Simulation summary

PtGa2O5 (#12) (temperature: 300) was studied in DFT (r2SCAN), where its lattice contribution to the thermal conductivity at 300 K, maximized over direction (Boltzmann equation, r2SCAN functional) equals 32.12 W m⁻¹ K⁻¹, its mean κ_lat at 300 K with no phonon–isotope scattering (r2SCAN phonon BTE) equals 18.07 W m⁻¹ K⁻¹, its τ_4ph⁻¹/τ_tot⁻¹ for heat-carrying modes (r2SCAN-BTE, T = 300 K) equals 5.0 %, its thermal-conductivity-weighted median phonon mean free path at 300 K from r2SCAN BTE calculations equals 60.7 nm, its κ_L along a at 300 K (BTE, r2SCAN) equals 6.76 W m⁻¹ K⁻¹ and its b-axis κ_l at T = 300 K obtained by solving the BTE with the r²SCAN functional equals 32.12 W m⁻¹ K⁻¹.

Within r2SCAN+rVV10, the (10-1) face of CsW(O2)F5 (#5) (remark: perhaps lowered by a distortion) is found to have a γ_surf of 0.20 J/m².

ScO (Fm-3m) was studied in r2SCAN, for the best-conducting or the mean polarisation, where its E_pl of the lowest plasmon mode (best-conducting or average polarization) equals 4.16 eV.

Within r2SCAN+rVV10, Lu2PSe (#123) is found to have a calculated energy gap of 0.00 eV.

Within r2SCAN+U, InWO4 (#65) is found to have a density ρ of 8.29 g/cm3 and an E_hull (compound itself excluded from the hull) of -34 meV/atom.

The (02-21) face of Li7MgCu4Ge3Si (#160) (a different cut) was studied in r2SCAN+rVV10, where its γ_surf equals 0.96 J/m².

Ca3Hg2Se3 (#123) was studied in r2SCAN+rVV10, where its atomic volume equals 26.0 Å³ per atom.

The (10-1) surface of KTlRe2O8 (P1) was studied in DFT (r2SCAN), where its γ_surf equals 0.16 J/m².